DFT results

At the DFT-HSE06 level, LiMnO₄ in Cmcm, orthorhombic shows a theoretical smallest direct gap of 2.70 eV and a theoretical E_gap with SO coupling of 2.64 eV.

At the DFT-r2SCAN level, Rh₂NiSi in Fm3̄m, cubic shows a Rh 4d orbital occupancy per atom of 8.4, a DOS-weighted average of E − E_F over occupied Rh 4d states of -3.38 eV, a Ni 3d orbital occupancy per atom of 8.7, a DOS-weighted average of E − E_F over occupied Ni 3d states of -2.26 eV, a Si 3p orbital occupancy per atom of 2.8 and a DOS-weighted average of E − E_F over occupied Si 3p states of -5.11 eV.

At the r2SCAN+U level, Na₂CoV₂O₄F₆·2H₂O in P2₁/c, monoclinic shows an electron effective mass for density of states calculations of 4.9 m₀, a conduction band effective density of states N_c at room temperature of 2.8e+20 cm^-3, a ΔE to next CB (same spin) of 0.00 eV, an E_CBM(opposite spin) − E_CBM of 0.02 eV, a valence-band hole effective mass of 8.4 m₀ and a DOS effective mass m*_DOS (holes) of 8.5 m₀.

According to DFT-r2SCAN, LaNiSb in F4̄3m, cubic has a ΔE(VB1–VB2) of 0.00 eV.